Calculated properties

InGaZnO$_4$ in the amorphous phase, O atom (neighbours Zn at 1.97 Å (which has 4 O), Zn at 1.98 Å (4 O), In at 2.09 Å (5 O), Zn at 2.27 Å (4 O); 2.37 Å from the defect) at an O vacancy (charge 0; the missing O was bonded to 1 In and 3 Zn; nearest metals Zn at 1.7 Å, Zn at 1.9 Å, In at 2.0 Å, Zn at 2.5 Å and Ga at 3.5 Å), broadened by 1 eV, energy scale aligned to the experimental peak of ZnO | r²SCAN with half a core hole (remark: not checked against measurements; a learned potential made the glass; it may ionize in a larger cell) | cross section at the 1st of 5 maxima in the O K-edge NEXAFS spectrum 0.85 Mb | absolute height of the 2nd of 5 peaks in the oxygen K-edge absorption spectrum 0.93 Mb | O K-edge XAS peak height (absolute cross section, 3rd of 5 peaks) 1.08 Mb | peak absorption cross section σ$_{peak}$ at the oxygen K edge (4th peak out of 5) 0.98 Mb | peak absorption cross section σ$_{peak}$ at the oxygen K edge (5th peak out of 5) 0.47 Mb